Simulation summary

substrate-free ZrO₂ film with a thickness of 8 cation layers, cut parallel to the (101) plane of the polar Pca21 crystal, polar direction c, surface excess of 1 O per 37 Å² on each side, as peroxo species / r²SCAN+rVV10 (remark: the same calculation in HSE06 missed its lab check; it may have no barrier to the lower form; only metastable; the k-mesh can miss a band edge) / bulk-referenced ionization potential of the positively polarized surface 5.84 eV / ionization energy from the bulk VBM at the negative polar surface 8.71 eV
substrate-free Hf₀.₅Zr₀.₅O₂ film with a thickness of 8 cation layers, cut parallel to the (011) plane of the polar Pca21 crystal, polar c axis, alternating Hf/Zr planes, 1 × (O → NH) per 37 Å² surface cell on each side / r²SCAN+rVV10 (remark: not checked against measurements; it may have no barrier to the lower form; sensitive to the arrangement of H; only metastable; the k-mesh can miss a band edge) / ionization potential (IP) on the positive-polarization side 5.08 eV / ionisation energy I of the surface with negative bound charge 6.21 eV / P+ surface electron affinity 1.92 eV / electron affinity of the negative polar surface 3.05 eV / calculated bandgap energy (counting any surface states) 3.16 eV